Compound  Case  Method  Remark  Result
isolated neutral Sc–Ga diatomic system  minimum-energy electronic state among those found  scalar-relativistic r2SCAN  -  HOMO energy at 1.1 Å -3.67 eV; HOMO energy at 1.2 Å -3.59 eV; HOMO energy at 1.3 Å -3.49 eV; HOMO energy at 1.4 Å -3.37 eV; HOMO energy at 1.5 Å -3.23 eV; HOMO energy at 1.6 Å -3.09 eV
a Ga dangling bond (backed by two As and one O) with added OH near the interface of Al2O3 on cation-terminated In0.5Ga0.5As(001)  0.4 Å into the In0.5Ga0.5As from interface 1, the upper cation-terminated (001) face of In0.5Ga0.5As against Al2O3  HISS  one site in one model; shallow levels aren't counted; a lower structure may be missing  charge state stable throughout the band gap of In0.5Ga0.5As 0.00 e
COH adsorbed on Ir(211)  -  rev-vdW-DF2  this method missed its lab check  formation energy (gas-phase references: CH4, H2O, H2) 0.67 eV
2H-WS2:Cl (P63/mmc, 6.25% S-site substitution, [Cl] = 2.3×10²¹ cm⁻³)  bulk layered structure, periodically repeated neutral impurities, r2SCAN+rVV10 lattice of the pure host, spin-orbit coupling not included  HSE06 on r2SCAN+rVV10 geometries  not checked against measurements  energy of the conduction valley at 0.25 of the way from K to H relative to the band edge (undoped host) 0.125 eV
a-InGaZnO (In:Ga:Zn = 2:1:1)  O atom (bonded to 2 In and 1 Ga at 1.87 to 2.17 Å) (the lower in coupling of 2 such), quenched sample no. 7, free of defects  LAK on r2SCAN geometries  such values missed their lab check; a learned potential made the glass  ¹⁷O quadrupolar coupling constant C_Q 3.77 MHz
abstraction SiH2Cl2(g) + NH2(g) → SiHCl2(g) + NH3(g)  -  ωB97X-D3(BJ)  -  new N–H bond length in the second product 1.01 angstrom; Mayer bond index for the N-H bond formed in the second product 1.00; charge on the nitrogen centre in the second product by Hirshfeld partitioning -0.33 e
TiN (100), bare  HfCl4 adsorbed on a full inhibitor layer of butanethiol (bound by BuSH → C4H9S* + ½ H2; 5.6 per nm²), in-plane cell area 1.78 nm², pressure of the gas 10 Pa  transition-state theory on r2SCAN+rVV10  not checked against measurements; the reference layer relaxed to a lower form; with estimated vibrations  log10(equilibrium coverage) of the molecularly adsorbed species at 250 °C, as a fraction of sites and with reactions neglected -10.3
amorphous Ta2O5 with 4.7 OH per nm²  tetrakis(dimethylamido)hafnium adsorbed on a full inhibitor layer of butanethiol (bound by BuSH + OH* → C4H9S* + H2O; 3.1 per nm²), 1.27 nm² cell  ωB97M-V//r2SCAN+rVV10  not checked against measurements; one patch of a glass that a learned potential made; the slab has a lower form  molecular adsorption energy (negative if bound) -1.86 eV